Calculated properties

| formula | symmetry | case | method | remark | result | experimental value |
|---|---|---|---|---|---|---|
| SiO2 (silica) | R-3 | - | r²SCAN | - | modulus of rigidity (G) 16 GPa; modulus of elasticity 39 GPa | SiO2 (amorphous, fused silica): Young's modulus 72 GPa (fibre); SiO2 (amorphous, silica glass): shear modulus 31.2 GPa |
| HoVO4 (holmium orthovanadate) | I4_1/a | - | r²SCAN | - | modulus of rigidity (G) 67 GPa; modulus of elasticity 178 GPa | - |
| Al2 C3 Cd4 Nb4 Ti2 | R-3m | - | r²SCAN+rVV10 | - | net magnetic moment μ 0.00 μB per atom | - |
| O3 Rh1 Y1 | Pnma | (010) surface | r²SCAN | - | γ_surf 1.83 J m⁻² | - |
| Al1 Cs1 O4 Te1 | Pnma | (001) surface | r²SCAN | - | γ_surf 0.21 J m⁻² | - |
| MgZrF6 (magnesium hexafluorozirconate) | R-3 | - | r²SCAN | - | net magnetic moment μ 0.00 μB per atom | - |
| Mg3 N4 W1 | Pm | - | r²SCAN | - | net magnetic moment μ 0.00 μB per atom | - |
| Al8 Ca1 Cs1 La1 Mg8 N16 Sr1 | I-4 | - | r²SCAN | - | K0 135 GPa | - |
| Co26 Cu2 Fe14 Ga16 Ge1 Ni4 Ti1 | Pm | - | r²SCAN | - | formation enthalpy -0.24 eV per atom | - |
| B2 Cs1 Si1 | I4/mmm | - | r²SCAN+rVV10 | - | formation enthalpy 0.01 eV per atom | - |
| As2 Ca4 Cd2 Se3 | P-3m1 | (01-13) surface | r²SCAN+rVV10 | - | VBM depth below vacuum 4.12 eV | - |
| Cu1 Pd2 Pt2 | P-3m1 | - | r²SCAN | - | V/N 14.5 Å³/atom | - |
| Au4Hg2Cd3 | I4/mmm | - | r²SCAN | - | modulus of rigidity (G) 4 GPa; modulus of elasticity 12 GPa | - |
| Os1 Si1 W1 | F-43m | (331) surface | r²SCAN | - | γ_surf 2.89 J m⁻² | - |
| Co3 Mn1 Ti2 | R-3m | (02-21) surface | r²SCAN | - | γ_surf 2.45 J m⁻² | - |
| Gd3 Ge1 N1 O5 | Cmc2_1 | (221) surface | r²SCAN | - | γ_surf 1.17 J m⁻² | - |
| ordered Hg0.25Cd0.75S | P-43m | (310) surface | r²SCAN+rVV10 | perhaps lowered by a distortion | γ_surf 0.59 J m⁻² | - |
| sinhalite (MgAlBO4) | - | (121) surface | r²SCAN+rVV10 | - | γ_surf 1.86 J m⁻² | - |
| Fe8Sb2O15 | R32 | (0001) surface | r²SCAN+U | - | VBM depth below vacuum 5.49 eV | - |
| Al1 Mg1 Y2 | Fm-3m | - | r²SCAN | - | V/N 25.0 Å³/atom | - |
| AlF3 (aluminum fluoride) | P2_1/m | - | HSE | - | calculated minimum direct energy gap 10.21 eV | AlF3 (R-3c): band gap 11.0 eV (approximate value) |
| La3 Pd4 Zn7 | C2/m | - | r²SCAN | - | formation enthalpy -0.61 eV per atom | - |
| Be19 Pd4 | P-43m | nonmagnetic calculation | r²SCAN+rVV10 | - | density ρ 4.65 g/cm^3; crystal binding energy relative to isolated atoms 4.22 eV per atom; DOS at EF 0.146 per eV per atom | - |
| AlSbO4 | P2/c | (011) surface | r²SCAN | - | γ_surf 1.57 J m⁻² | - |
| B2 Ni1 Sc1 | Cmcm | (150) surface, nonmagnetic calculation | r²SCAN | - | γ_surf 2.31 J m⁻² | - |
| Ca1 Cs6 O8 Te1 V2 | P-3m1 | - | an optimally tuned hybrid with spin-orbit coupling | - | calculated band gap 3.94 eV | - |
| Mo1 O6 Tl1 V1 | P-1 | (100) surface | GGA-PBEsol | - | γ_surf 0.16 J m⁻² | - |
| Cu4 Na1 Ni20 Ta4 Te4 | P4/mmm | - | r²SCAN+rVV10 | - | mean specific surface energy of the Wulff polyhedron 0.67 J m⁻²; surface area fraction of the dominant form on the equilibrium crystal shape 76 %; flatness of the equilibrium crystal shape 5.81; degree of elongation of the equilibrium particle shape 1; sphericity Ψ of the equilibrium particle shape 0.57; energy of formation for a particle 5 nanometres in size -0.116 eV per atom | - |
| Ag2 Ba5 F5 Li3 Te5 | P-4m2 | - | HSE | - | calculated band gap 2.93 eV | - |
| Ir2 Os1 Ta1 | Cmcm | - | r²SCAN | - | modulus of rigidity (G) 203 GPa; modulus of elasticity 510 GPa | - |
| Li5 O4 Tl1 | P4_2/nmc | - | r²SCAN | - | electronic contribution to the dielectric constant from r2SCAN 3.68 | - |
| Bi2Mg8O11 | P2 | - | r²SCAN+U | - | net magnetic moment μ 0.00 μB per atom | - |